1. Ce1 Pt4 Rh1 Si1 [P4/mmm, No. 123]: r2SCAN ω_log (r2SCAN) 12.9 meV, λ⟨ω²⟩ (r2SCAN) 35 meV²